Relaxed structures from a DFT study of CCHCHCHCHC adsorbed on Ir(111) precovered with 3.9 N per nm²

They can include metastable forms and reference structures, such as a clean host or a free molecule. Learned potentials proposed many of the starting structures, and made any amorphous part.

A slab (C6H4Ir96N4), relaxed in rev-vdW-DF2 with the first 64 atoms held:
110
Lattice="10.9144 0 0 -5.4572 9.4522 0 0 0 30" pbc="T T F"
Ir 1.364 0.788 6
Ir 4.093 0.788 6
Ir 6.822 0.788 6
Ir 9.55 0.788 6
Ir 0 3.151 6
Ir 2.729 3.151 6
Ir 5.457 3.151 6
Ir 8.186 3.151 6
Ir -1.364 5.514 6
Ir 1.364 5.514 6
Ir 4.093 5.514 6
Ir 6.822 5.514 6
Ir -2.729 7.877 6
Ir 0 7.877 6
Ir 2.729 7.877 6
Ir 5.457 7.877 6
Ir 0 0 8.228
Ir 2.729 0 8.228
Ir 5.457 0 8.228
Ir 8.186 0 8.228
Ir -1.364 2.363 8.228
Ir 1.364 2.363 8.228
Ir 4.093 2.363 8.228
Ir 6.822 2.363 8.228
Ir -2.729 4.726 8.228
Ir 0 4.726 8.228
Ir 2.729 4.726 8.228
Ir 5.457 4.726 8.228
Ir -4.093 7.089 8.228
Ir -1.364 7.089 8.228
Ir 1.364 7.089 8.228
Ir 4.093 7.089 8.228
Ir 0 1.575 10.456
Ir 2.729 1.575 10.456
Ir 5.457 1.575 10.456
Ir 8.186 1.575 10.456
Ir -1.364 3.938 10.456
Ir 1.364 3.938 10.456
Ir 4.093 3.938 10.456
Ir 6.822 3.938 10.456
Ir -2.729 6.301 10.456
Ir 0 6.301 10.456
Ir 2.729 6.301 10.456
Ir 5.457 6.301 10.456
Ir -4.093 8.665 10.456
Ir -1.364 8.665 10.456
Ir 1.364 8.665 10.456
Ir 4.093 8.665 10.456
Ir 1.364 0.788 12.684
Ir 4.093 0.788 12.684
Ir 6.822 0.788 12.684
Ir 9.55 0.788 12.684
Ir 0 3.151 12.684
Ir 2.729 3.151 12.684
Ir 5.457 3.151 12.684
Ir 8.186 3.151 12.684
Ir -1.364 5.514 12.684
Ir 1.364 5.514 12.684
Ir 4.093 5.514 12.684
Ir 6.822 5.514 12.684
Ir -2.729 7.877 12.684
Ir 0 7.877 12.684
Ir 2.729 7.877 12.684
Ir 5.457 7.877 12.684
Ir 1.363 2.362 14.848
Ir 5.464 4.728 14.843
Ir -0.002 0.005 14.933
Ir 2.726 0 14.901
Ir -1.362 2.364 14.859
Ir 4.099 2.363 14.912
Ir 6.831 2.356 14.903
Ir 0.006 4.709 14.907
Ir 2.737 4.727 14.911
Ir 8.183 4.727 14.913
Ir -1.358 7.09 14.903
Ir 1.36 7.085 14.873
Ir 4.102 7.084 14.905
Ir 6.824 7.081 14.859
Ir -0.002 9.447 14.858
Ir 2.723 9.444 14.923
Ir 5.472 1.541 17.14
Ir 2.761 1.559 17.138
Ir 8.175 1.562 17.145
Ir 1.404 3.948 17.142
Ir 4.093 3.918 17.14
Ir 6.82 3.901 17.136
Ir 2.723 6.303 17.139
Ir 4.098 8.648 17.065
Ir -4.07 8.675 17.134
Ir -1.368 8.683 17.144
Ir 0.002 1.523 17.249
Ir -1.39 3.987 17.165
Ir -0.008 6.238 17.157
Ir -2.646 6.303 17.168
Ir 5.423 6.323 17.258
Ir 1.398 8.66 17.296
N 1.463 2.409 18.316
N 9.46 2.422 18.319
N 5.467 4.618 18.319
N -3.98 7.13 18.311
C 5.429 0.033 18.48
C 1.388 7.003 18.481
C 5.119 0.083 19.864
C 1.314 6.73 19.872
H 4.488 0.937 20.141
H 1.764 5.771 20.157
C 0.764 7.474 20.895
C 0.036 8.691 20.889
H 0.867 7.021 21.884
H -0.327 8.997 21.874

A slab (C6H4Ir96N4), relaxed in rev-vdW-DF2 with the first 64 atoms held:
110
Lattice="10.9144 0 0 -5.4572 9.4522 0 0 0 30" pbc="T T F"
Ir 1.364 0.788 6
Ir 4.093 0.788 6
Ir 6.822 0.788 6
Ir 9.55 0.788 6
Ir 0 3.151 6
Ir 2.729 3.151 6
Ir 5.457 3.151 6
Ir 8.186 3.151 6
Ir -1.364 5.514 6
Ir 1.364 5.514 6
Ir 4.093 5.514 6
Ir 6.822 5.514 6
Ir -2.729 7.877 6
Ir 0 7.877 6
Ir 2.729 7.877 6
Ir 5.457 7.877 6
Ir 0 0 8.228
Ir 2.729 0 8.228
Ir 5.457 0 8.228
Ir 8.186 0 8.228
Ir -1.364 2.363 8.228
Ir 1.364 2.363 8.228
Ir 4.093 2.363 8.228
Ir 6.822 2.363 8.228
Ir -2.729 4.726 8.228
Ir 0 4.726 8.228
Ir 2.729 4.726 8.228
Ir 5.457 4.726 8.228
Ir -4.093 7.089 8.228
Ir -1.364 7.089 8.228
Ir 1.364 7.089 8.228
Ir 4.093 7.089 8.228
Ir 0 1.575 10.456
Ir 2.729 1.575 10.456
Ir 5.457 1.575 10.456
Ir 8.186 1.575 10.456
Ir -1.364 3.938 10.456
Ir 1.364 3.938 10.456
Ir 4.093 3.938 10.456
Ir 6.822 3.938 10.456
Ir -2.729 6.301 10.456
Ir 0 6.301 10.456
Ir 2.729 6.301 10.456
Ir 5.457 6.301 10.456
Ir -4.093 8.665 10.456
Ir -1.364 8.665 10.456
Ir 1.364 8.665 10.456
Ir 4.093 8.665 10.456
Ir 1.364 0.788 12.684
Ir 4.093 0.788 12.684
Ir 6.822 0.788 12.684
Ir 9.55 0.788 12.684
Ir 0 3.151 12.684
Ir 2.729 3.151 12.684
Ir 5.457 3.151 12.684
Ir 8.186 3.151 12.684
Ir -1.364 5.514 12.684
Ir 1.364 5.514 12.684
Ir 4.093 5.514 12.684
Ir 6.822 5.514 12.684
Ir -2.729 7.877 12.684
Ir 0 7.877 12.684
Ir 2.729 7.877 12.684
Ir 5.457 7.877 12.684
Ir 9.549 2.361 14.838
Ir 0.003 9.45 14.848
Ir 8.188 0.004 14.918
Ir 1.357 2.37 14.879
Ir 4.095 2.36 14.914
Ir 6.831 2.362 14.916
Ir -2.718 4.735 14.92
Ir 0.008 4.724 14.918
Ir 2.722 4.724 14.942
Ir 5.458 4.73 14.851
Ir -4.092 7.09 14.943
Ir -1.357 7.094 14.854
Ir 1.366 7.091 14.911
Ir 4.097 7.083 14.856
Ir -2.712 9.444 14.921
Ir 5.457 9.428 14.886
Ir 0.02 1.525 17.112
Ir 2.771 1.617 17.133
Ir 5.497 1.598 17.134
Ir 4.11 3.908 17.137
Ir 6.864 3.931 17.146
Ir -1.342 3.951 17.108
Ir -2.718 6.296 17.136
Ir 1.409 8.701 17.143
Ir 4.075 8.656 17.143
Ir 8.234 1.599 17.181
Ir 0.05 6.272 17.155
Ir 2.684 6.301 17.167
Ir 5.514 6.341 17.245
Ir -4.063 8.687 17.211
Ir -1.354 8.673 17.241
Ir 1.419 3.971 17.344
N 5.563 0.064 18.327
N 5.473 4.63 18.313
N -1.331 6.979 18.322
N 3.997 7.125 18.334
C -1.271 2.311 18.413
C 1.313 0.804 18.452
C -0.914 3.409 19.24
C 2.079 1.685 19.256
C 1.743 3.128 19.392
C 0.495 3.843 19.394
H 2.839 1.297 19.944
H 2.553 3.684 19.877
H -1.644 3.864 19.918
H 0.564 4.825 19.874

A slab (C6H4Ir96N4), relaxed in rev-vdW-DF2 with the first 64 atoms held:
110
Lattice="10.9144 0 0 -5.4572 9.4522 0 0 0 30" pbc="T T F"
Ir 1.364 0.788 6
Ir 4.093 0.788 6
Ir 6.822 0.788 6
Ir 9.55 0.788 6
Ir 0 3.151 6
Ir 2.729 3.151 6
Ir 5.457 3.151 6
Ir 8.186 3.151 6
Ir -1.364 5.514 6
Ir 1.364 5.514 6
Ir 4.093 5.514 6
Ir 6.822 5.514 6
Ir -2.729 7.877 6
Ir 0 7.877 6
Ir 2.729 7.877 6
Ir 5.457 7.877 6
Ir 0 0 8.228
Ir 2.729 0 8.228
Ir 5.457 0 8.228
Ir 8.186 0 8.228
Ir -1.364 2.363 8.228
Ir 1.364 2.363 8.228
Ir 4.093 2.363 8.228
Ir 6.822 2.363 8.228
Ir -2.729 4.726 8.228
Ir 0 4.726 8.228
Ir 2.729 4.726 8.228
Ir 5.457 4.726 8.228
Ir -4.093 7.089 8.228
Ir -1.364 7.089 8.228
Ir 1.364 7.089 8.228
Ir 4.093 7.089 8.228
Ir 0 1.575 10.456
Ir 2.729 1.575 10.456
Ir 5.457 1.575 10.456
Ir 8.186 1.575 10.456
Ir -1.364 3.938 10.456
Ir 1.364 3.938 10.456
Ir 4.093 3.938 10.456
Ir 6.822 3.938 10.456
Ir -2.729 6.301 10.456
Ir 0 6.301 10.456
Ir 2.729 6.301 10.456
Ir 5.457 6.301 10.456
Ir -4.093 8.665 10.456
Ir -1.364 8.665 10.456
Ir 1.364 8.665 10.456
Ir 4.093 8.665 10.456
Ir 1.364 0.788 12.684
Ir 4.093 0.788 12.684
Ir 6.822 0.788 12.684
Ir 9.55 0.788 12.684
Ir 0 3.151 12.684
Ir 2.729 3.151 12.684
Ir 5.457 3.151 12.684
Ir 8.186 3.151 12.684
Ir -1.364 5.514 12.684
Ir 1.364 5.514 12.684
Ir 4.093 5.514 12.684
Ir 6.822 5.514 12.684
Ir -2.729 7.877 12.684
Ir 0 7.877 12.684
Ir 2.729 7.877 12.684
Ir 5.457 7.877 12.684
Ir 4.085 2.365 14.846
Ir 2.728 9.449 14.834
Ir -1.353 2.353 14.907
Ir 1.377 2.366 14.89
Ir 6.815 2.356 14.892
Ir -2.726 4.749 14.894
Ir 0 4.729 14.904
Ir 2.733 4.714 14.885
Ir 5.469 4.725 14.923
Ir -4.087 7.094 14.866
Ir -1.364 7.089 14.86
Ir 1.376 7.084 14.922
Ir 4.101 7.103 14.905
Ir -2.726 9.44 14.922
Ir 0.001 9.449 14.909
Ir 5.451 9.443 14.901
Ir 0.059 1.606 17.146
Ir 5.467 1.567 17.134
Ir 6.883 3.929 17.062
Ir 2.739 6.229 17.145
Ir 5.391 6.277 17.15
Ir 1.368 8.683 17.137
Ir 4.094 8.668 17.132
Ir 2.719 1.542 17.155
Ir 8.161 1.616 17.166
Ir -1.405 3.88 17.176
Ir 4.119 3.961 17.161
Ir -2.714 6.255 17.238
Ir 0.037 6.324 17.241
Ir -4.134 8.734 17.153
Ir -1.335 8.665 17.15
Ir 1.328 3.96 17.304
N 8.188 0.02 18.288
N 4.104 2.357 18.279
N 6.709 7.15 18.273
N -1.347 7.185 18.378
C -0.051 3.093 18.517
C 1.471 5.547 18.556
C -0.317 3.024 19.91
C 1.49 5.747 19.961
H -0.976 2.191 20.186
H 2.032 6.649 20.272
C 0.121 3.823 20.942
C 0.925 4.997 20.965
H -0.228 3.509 21.929
H 1.1 5.39 21.97

A slab (C6H4Ir96N4), relaxed in rev-vdW-DF2 with the first 64 atoms held:
110
Lattice="10.9144 0 0 -5.4572 9.4522 0 0 0 30" pbc="T T F"
Ir 1.364 0.788 6
Ir 4.093 0.788 6
Ir 6.822 0.788 6
Ir 9.55 0.788 6
Ir 0 3.151 6
Ir 2.729 3.151 6
Ir 5.457 3.151 6
Ir 8.186 3.151 6
Ir -1.364 5.514 6
Ir 1.364 5.514 6
Ir 4.093 5.514 6
Ir 6.822 5.514 6
Ir -2.729 7.877 6
Ir 0 7.877 6
Ir 2.729 7.877 6
Ir 5.457 7.877 6
Ir 0 0 8.228
Ir 2.729 0 8.228
Ir 5.457 0 8.228
Ir 8.186 0 8.228
Ir -1.364 2.363 8.228
Ir 1.364 2.363 8.228
Ir 4.093 2.363 8.228
Ir 6.822 2.363 8.228
Ir -2.729 4.726 8.228
Ir 0 4.726 8.228
Ir 2.729 4.726 8.228
Ir 5.457 4.726 8.228
Ir -4.093 7.089 8.228
Ir -1.364 7.089 8.228
Ir 1.364 7.089 8.228
Ir 4.093 7.089 8.228
Ir 0 1.575 10.456
Ir 2.729 1.575 10.456
Ir 5.457 1.575 10.456
Ir 8.186 1.575 10.456
Ir -1.364 3.938 10.456
Ir 1.364 3.938 10.456
Ir 4.093 3.938 10.456
Ir 6.822 3.938 10.456
Ir -2.729 6.301 10.456
Ir 0 6.301 10.456
Ir 2.729 6.301 10.456
Ir 5.457 6.301 10.456
Ir -4.093 8.665 10.456
Ir -1.364 8.665 10.456
Ir 1.364 8.665 10.456
Ir 4.093 8.665 10.456
Ir 1.364 0.788 12.684
Ir 4.093 0.788 12.684
Ir 6.822 0.788 12.684
Ir 9.55 0.788 12.684
Ir 0 3.151 12.684
Ir 2.729 3.151 12.684
Ir 5.457 3.151 12.684
Ir 8.186 3.151 12.684
Ir -1.364 5.514 12.684
Ir 1.364 5.514 12.684
Ir 4.093 5.514 12.684
Ir 6.822 5.514 12.684
Ir -2.729 7.877 12.684
Ir 0 7.877 12.684
Ir 2.729 7.877 12.684
Ir 5.457 7.877 12.684
Ir 1.37 2.365 14.833
Ir 5.465 4.724 14.849
Ir 0.007 0.004 14.91
Ir 2.728 0.006 14.9
Ir -1.365 2.368 14.909
Ir 4.098 2.369 14.912
Ir 6.83 2.358 14.941
Ir 0.002 4.719 14.906
Ir 2.739 4.716 14.91
Ir 8.179 4.723 14.85
Ir -1.35 7.085 14.906
Ir 1.368 7.091 14.876
Ir 4.088 7.091 14.906
Ir 6.824 7.066 14.885
Ir 0.002 9.45 14.882
Ir 2.721 9.446 14.872
Ir 2.76 1.566 17.148
Ir 5.437 1.557 17.135
Ir 8.24 1.583 17.144
Ir -1.346 3.935 17.134
Ir 4.102 3.938 17.142
Ir 1.381 3.95 17.147
Ir 0.022 6.268 17.139
Ir 2.718 6.281 17.134
Ir -4.08 8.594 17.078
Ir 0.009 1.569 17.151
Ir 6.829 3.888 17.241
Ir -2.69 6.361 17.156
Ir 5.442 6.355 17.162
Ir -1.424 8.67 17.172
Ir 4.184 8.666 17.171
Ir 1.371 8.663 17.327
N 1.388 2.355 18.286
N -2.631 4.803 18.305
N 5.379 4.798 18.321
N 8.376 0.082 18.367
C 5.356 0.062 18.487
C 1.38 6.966 18.483
C 5.14 0.129 19.889
C 1.32 6.727 19.881
H 4.532 0.989 20.198
H 1.748 5.762 20.181
C 0.818 7.513 20.896
C 0.115 8.749 20.899
H 0.944 7.082 21.892
H -0.182 9.077 21.899

A slab (Ir96N4), relaxed in rev-vdW-DF2 with the first 64 atoms held:
100
Lattice="10.9144 0 0 -5.4572 9.4522 0 0 0 30" pbc="T T F"
Ir 1.364 0.788 6
Ir 4.093 0.788 6
Ir 6.822 0.788 6
Ir 9.55 0.788 6
Ir 0 3.151 6
Ir 2.729 3.151 6
Ir 5.457 3.151 6
Ir 8.186 3.151 6
Ir -1.364 5.514 6
Ir 1.364 5.514 6
Ir 4.093 5.514 6
Ir 6.822 5.514 6
Ir -2.729 7.877 6
Ir 0 7.877 6
Ir 2.729 7.877 6
Ir 5.457 7.877 6
Ir 0 0 8.228
Ir 2.729 0 8.228
Ir 5.457 0 8.228
Ir 8.186 0 8.228
Ir -1.364 2.363 8.228
Ir 1.364 2.363 8.228
Ir 4.093 2.363 8.228
Ir 6.822 2.363 8.228
Ir -2.729 4.726 8.228
Ir 0 4.726 8.228
Ir 2.729 4.726 8.228
Ir 5.457 4.726 8.228
Ir -4.093 7.089 8.228
Ir -1.364 7.089 8.228
Ir 1.364 7.089 8.228
Ir 4.093 7.089 8.228
Ir 0 1.575 10.456
Ir 2.729 1.575 10.456
Ir 5.457 1.575 10.456
Ir 8.186 1.575 10.456
Ir -1.364 3.938 10.456
Ir 1.364 3.938 10.456
Ir 4.093 3.938 10.456
Ir 6.822 3.938 10.456
Ir -2.729 6.301 10.456
Ir 0 6.301 10.456
Ir 2.729 6.301 10.456
Ir 5.457 6.301 10.456
Ir -4.093 8.665 10.456
Ir -1.364 8.665 10.456
Ir 1.364 8.665 10.456
Ir 4.093 8.665 10.456
Ir 1.364 0.788 12.684
Ir 4.093 0.788 12.684
Ir 6.822 0.788 12.684
Ir 9.55 0.788 12.684
Ir 0 3.151 12.684
Ir 2.729 3.151 12.684
Ir 5.457 3.151 12.684
Ir 8.186 3.151 12.684
Ir -1.364 5.514 12.684
Ir 1.364 5.514 12.684
Ir 4.093 5.514 12.684
Ir 6.822 5.514 12.684
Ir -2.729 7.877 12.684
Ir 0 7.877 12.684
Ir 2.729 7.877 12.684
Ir 5.457 7.877 12.684
Ir -1.362 2.36 14.864
Ir 1.369 2.369 14.885
Ir 4.104 2.361 14.91
Ir 6.819 2.356 14.912
Ir -2.726 4.734 14.905
Ir 0.003 4.739 14.903
Ir 2.751 4.74 14.903
Ir 5.459 4.73 14.858
Ir -1.359 7.095 14.863
Ir 1.363 7.093 14.916
Ir 4.094 7.081 14.86
Ir 6.817 7.08 14.936
Ir -2.709 9.443 14.911
Ir -0.003 9.442 14.853
Ir 2.725 9.44 14.911
Ir 5.455 9.433 14.897
Ir 0.014 1.561 17.077
Ir 2.688 1.594 17.076
Ir 5.474 1.593 17.141
Ir 8.26 1.596 17.077
Ir -1.343 3.873 17.069
Ir 1.388 3.936 17.085
Ir -2.732 6.264 17.139
Ir -4.086 8.697 17.069
Ir 1.398 8.675 17.138
Ir 4.066 3.875 17.161
Ir 6.897 3.891 17.154
Ir 0.043 6.221 17.173
Ir 2.679 6.293 17.154
Ir 5.495 6.307 17.228
Ir 4.101 8.718 17.161
Ir -1.411 8.682 17.254
N 5.555 0.046 18.298
N 5.474 4.59 18.282
N -1.347 6.963 18.298
N 4.008 7.142 18.293
